Computed values

Compound, Case, Method, Remark, Result
layered hexagonal (held flat) AlN with Lu on 8.33% of the cation sites, "clamped to the wurtzite phase's (0001) plane at +1% biaxial strain, one quasi-random Al44Lu4N48 cell", DFT-LDA, not checked against measurements, energy relative to the wurtzite film 293.9 meV per formula unit
amorphous InGaZnO4 (a-InGaZnO4), "Zn atom (neighbours O at 1.92, 1.98, 1.99 and 2.03 Å; H at 1.71 Å; nearest metal Zn at 2.92 Å; 1.71 Å from the defect) at interstitial H (charge 0; as H on metal; nearest metals Zn at 1.7 Å, In at 2.2 Å, Ga at 2.7 Å, Ga at 3.1 Å and Ga at 3.2 Å)", HSE06 on r²SCAN geometries, a learned potential made the glass; the structure isn't a minimum in HSE06; the isotropic part lacks core polarization; this form is never the stable one in HSE06, isotropic ⁶⁷Zn hyperfine coupling -70.6 MHz; principal ⁶⁷Zn hyperfine value (smallest in size) -47.1 MHz; principal ⁶⁷Zn hyperfine value (middle in size) -76.7 MHz; principal ⁶⁷Zn hyperfine value (largest in size) -88.1 MHz